{"formula": "Bi2Au3K2Cs", "sg": "R-3m", "xc": "r²SCAN+rVV10", "field gradient Vzz (Au) [×10²¹ V/m²]": -35.6, "field gradient's asymmetry (Au)": 0.19, "quadrupole coupling size (Au) [MHz]": 470, "highest NQR line (Au) [MHz]": 237}
{"formula": "Al5AgPtLa", "sg": "Imm2", "xc": "r²SCAN", "field gradient Vzz (Pt) [×10²¹ V/m²]": 5.99, "field gradient's asymmetry (Pt)": 0.47}
{"formula": "Zn2Au7Ag", "sg": "I4/mmm", "xc": "r²SCAN", "field gradient Vzz (Ag) [×10²¹ V/m²]": 0.34}
{"formula": "Pt2CoTi", "sg": "I4/mmm", "xc": "r²SCAN", "field gradient Vzz (Pt) [×10²¹ V/m²]": 4.14, "field gradient's asymmetry (Pt)": 0.00}
{"formula": "HfNb4Ir5", "sg": "P4/mmm", "xc": "r²SCAN", "field gradient Vzz (Hf) [×10²¹ V/m²]": -10.3, "quadrupole coupling size (Hf) [MHz]": 840, "highest NQR line (Hf) [MHz]": 180}
{"formula": "Au2YCa", "sg": "P4/mmm", "xc": "r²SCAN", "field gradient Vzz (Au) [×10²¹ V/m²]": -9.20, "field gradient's asymmetry (Au)": 0.64, "quadrupole coupling size (Au) [MHz]": 122, "highest NQR line (Au) [MHz]": 64.9}
{"formula": "AuLaSe", "sg": "P4/nmm", "xc": "r²SCAN+rVV10", "field gradient Vzz (La) [×10²¹ V/m²]": -0.01, "field gradient Vzz (Au) [×10²¹ V/m²]": 35.5, "field gradient's asymmetry (Au)": 0.00, "quadrupole coupling size (Au) [MHz]": 470, "highest NQR line (Au) [MHz]": 235}
{"formula": "Al2Ir2CoFeV2", "sg": "P-4m2", "xc": "r²SCAN", "field gradient Vzz (Co) [×10²¹ V/m²]": -0.02}
{"formula": "Ca2Pt2Zn15", "sg": "R-3m", "xc": "r²SCAN", "field gradient Vzz (Pt) [×10²¹ V/m²]": 3.29, "field gradient's asymmetry (Pt)": 0.00}
{"formula": "La2PtCuGe4", "sg": "Amm2", "xc": "r²SCAN", "field gradient Vzz (Pt) [×10²¹ V/m²]": 3.76, "field gradient's asymmetry (Pt)": 0.17}
{"formula": "PtIrZr2", "sg": "Pmc21", "xc": "r²SCAN", "field gradient Vzz (Ir) [×10²¹ V/m²]": 17.2, "field gradient's asymmetry (Ir)": 0.02, "quadrupole coupling size (Ir) [MHz]": 339, "highest NQR line (Ir) [MHz]": 170, "field gradient Vzz (Pt) [×10²¹ V/m²]": 23.9, "field gradient's asymmetry (Pt)": 0.13}
{"formula": "AuAgPd2Sc4", "sg": "R-3m", "xc": "r²SCAN", "field gradient Vzz (Au) [×10²¹ V/m²]": 2.64, "field gradient's asymmetry (Au)": 0.00, "quadrupole coupling size (Au) [MHz]": 35.0, "highest NQR line (Au) [MHz]": 17.5}
{"formula": "Ca5Pt2Bi", "sg": "I4/mcm", "xc": "r²SCAN", "field gradient Vzz (Pt) [×10²¹ V/m²]": -15.1, "field gradient's asymmetry (Pt)": 0.59}
{"formula": "In2Au", "sg": "C2/m", "xc": "r²SCAN", "field gradient Vzz (Au) [×10²¹ V/m²]": -9.45, "field gradient's asymmetry (Au)": 0.68, "quadrupole coupling size (Au) [MHz]": 125, "highest NQR line (Au) [MHz]": 67.1}
{"formula": "Ir3Hf2Si", "sg": "R-3m", "xc": "r²SCAN", "field gradient Vzz (Ir) [×10²¹ V/m²]": -15.1, "field gradient's asymmetry (Ir)": 0.52}
{"formula": "SnPtTe4", "sg": "P2/m", "xc": "r²SCAN+rVV10", "field gradient Vzz (Pt) [×10²¹ V/m²]": 4.76, "field gradient's asymmetry (Pt)": 0.52}
{"formula": "Ba2IrAl2", "sg": "R-3m", "xc": "r²SCAN", "field gradient Vzz (Ba) [×10²¹ V/m²]": -3.74, "quadrupole coupling size (Ba) [MHz]": 21.4, "highest NQR line (Ba) [MHz]": 10.7, "field gradient Vzz (Ir) [×10²¹ V/m²]": 11.8, "field gradient's asymmetry (Ir)": 0.00}
{"formula": "AuLaSr", "sg": "Cmcm", "xc": "r²SCAN", "field gradient Vzz (La) [×10²¹ V/m²]": 12.0}
{"formula": "IrSc2CoO8", "sg": "Cmmm", "xc": "r²SCAN+U", "field gradient Vzz (Ir) [×10²¹ V/m²]": -16.2, "field gradient's asymmetry (Ir)": 0.48, "quadrupole coupling size (Ir) [MHz]": 319, "highest NQR line (Ir) [MHz]": 165}
{"formula": "Sn3AuPd4Ba2", "sg": "P-4m2", "xc": "r²SCAN", "field gradient Vzz (Au) [×10²¹ V/m²]": 13.2, "field gradient's asymmetry (Au)": 0.00}
{"formula": "TiV2Au", "sg": "Ama2", "xc": "r²SCAN", "field gradient Vzz (Au) [×10²¹ V/m²]": 1.20, "field gradient's asymmetry (Au)": 0.99}
{"formula": "GaCoIr2", "sg": "P4/mmm", "xc": "r²SCAN", "field gradient Vzz (Ir) [×10²¹ V/m²]": -0.64, "field gradient's asymmetry (Ir)": 0.00, "quadrupole coupling size (Ir) [MHz]": 12.7, "highest NQR line (Ir) [MHz]": 6.33, "field gradient Vzz (Co) [×10²¹ V/m²]": -3.53}
{"formula": "HgNa2GeO4", "sg": "Pmn21", "xc": "r²SCAN", "field gradient Vzz (Hg) [×10²¹ V/m²]": 10.1, "field gradient's asymmetry (Hg)": 0.80}
{"formula": "Sn6V6Ti", "sg": "P6/mmm", "xc": "r²SCAN", "field gradient Vzz (Ti) [×10²¹ V/m²]": -2.43, "field gradient's asymmetry (Ti)": 0.01, "quadrupole coupling size (Ti) [MHz]": 14.5, "highest NQR line (Ti) [MHz]": 3.11, "field gradient Vzz (V) [×10²¹ V/m²]": -6.00, "field gradient's asymmetry (V)": 0.69}